{"compound": "thermal ALD of Ni2Al3 on Al-terminated Ni2Al3(10-11) from Ni(Me-amd)2, then AlH3(N(CH3)3)", "system": "doses: 10 Pa for 2 s then 100 Pa for 10 s, with 5 s purges, Me-amd: N,N'-dimethylacetamidinate", "method": "a mean-field microkinetic model on optB88-vdW//rev-vdW-DF2 (worse than guessing on published processes)", "remark": "this model missed its lab check; growth from the precursor alone may be false; the precursor already loosens a ligand as it lands; the model has no sink for the precursor's carbon, so any that stays limits growth; saturation is unsure, as dense layers rebuild the surface; unlimited, CVD-like growth from an endless supply of gas, off the film's composition, with solid C favoured; the co-reactant alone keeps depositing its own metal; not yet steady", "net Al growth per cycle (300 °C) [atoms/nm²]": 0.00, "net Ni growth per cycle (300 °C) [atoms/nm²]": 890}
{"compound": "thermal ALD of RuAl on Al/Ru-terminated RuAl(110) from RuH2(PF3)4, then AlH(CH3)2", "system": "doses: 10 Pa for 2 s then 100 Pa for 10 s, with 5 s purges", "method": "a mean-field microkinetic model on optB88-vdW//rev-vdW-DF2 (worse than guessing on published processes)", "remark": "this model missed its lab check; growth from the precursor alone may be false; no growth of RuAl, with solid C favoured; that may be false, as this functional puts deposition too far uphill; the precursor alone deposits more if its residues can form a compound", "net Al growth per cycle (300 °C) [atoms/nm²]": 0.00, "net Ru growth per cycle (300 °C) [atoms/nm²]": 0.00, "net Al growth per cycle (400 °C) [atoms/nm²]": 0.0080, "net Ru growth per cycle (400 °C) [atoms/nm²]": 0.00}
{"compound": "thermal ALD of CuAl2 on Al/Cu-terminated θ-CuAl2(101) from Cu(hfac)(cod), then AlCl3, then H2", "system": "doses: 10 Pa for 2 s then 100 Pa for 10 s then 100 Pa for 10 s, with 5 s purges, cod: 1,5-cyclooctadiene, hfac: hexafluoroacetylacetonate", "method": "a mean-field microkinetic model on RPBE//rev-vdW-DF2 (worse than guessing on published processes)", "remark": "this model missed its lab check; the precursor already loosens a ligand as it lands; the model has no sink for the precursor's carbon, so any that stays limits growth; saturation is unsure, as dense layers rebuild the surface; no growth of CuAl2; that may be false, as this functional puts deposition too far uphill; not yet steady", "net Al growth per cycle (300 °C) [atoms/nm²]": -0.044, "net Cu growth per cycle (300 °C) [atoms/nm²]": -0.024}
{"compound": "thermal ALD recipe for NiAl that doses NiCl2, Al(N(CH3)2)3 and H2 in that order onto the Al-terminated NiAl(100) substrate", "system": "doses: 10 Pa for 2 s then 100 Pa for 10 s then 100 Pa for 10 s, with 5 s purges", "method": "a mean-field microkinetic model on rev-vdW-DF2 (worse than guessing on published processes)", "remark": "this model missed its lab check; growth may be false or begin too cold, as the functionals may put it too far downhill; growth from the precursor alone may be false; saturation is unsure, as dense layers rebuild the surface; by-products leave only because the model's crowding weakens their binding; self-limited growth, off the film's composition, with solid C favoured; the amount may depend on the film's assumed reach", "net Al growth per cycle (300 °C) [atoms/nm²]": 49, "net Ni growth per cycle (300 °C) [atoms/nm²]": 21}
{"compound": "thermal ALD of CuAl on Al/Cu-terminated η2-CuAl(001) (axes b < c < a) from [Cu(iPr-amd)]2, then AlH(CH3)2", "system": "doses: 10 Pa for 2 s then 100 Pa for 10 s, with 5 s purges, iPr-amd: N,N'-diisopropylacetamidinate", "method": "a mean-field microkinetic model on rev-vdW-DF2 (worse than guessing on published processes)", "remark": "this model missed its lab check; growth from the precursor alone may be false; the precursor already loosens a ligand as it lands; the model has no sink for the precursor's carbon, so any that stays limits growth; the cycles deposit an excess of the co-reactant's metal; the co-reactant alone keeps depositing its own metal; not yet steady", "net Al growth per cycle (100 °C) [atoms/nm²]": 52, "net Cu growth per cycle (100 °C) [atoms/nm²]": 0.085}
{"compound": "thermal ALD of Al3Sc on Al/Sc-terminated Al3Sc(111) from ScI3, then AlH3(N(CH3)3)", "system": "doses: 10 Pa for 2 s then 100 Pa for 10 s, with 5 s purges", "method": "a mean-field microkinetic model on optB88-vdW//rev-vdW-DF2 (worse than guessing on published processes)", "remark": "this model missed its lab check; some by-products' volatility is assumed; saturation is unsure, as dense layers rebuild the surface; growth, off the film's composition, with solid AlN favoured; the amount may depend on the film's assumed reach; the co-reactant alone keeps depositing its own metal; not yet steady", "net Al growth per cycle (400 °C) [atoms/nm²]": 26, "net Sc growth per cycle (400 °C) [atoms/nm²]": 3.4}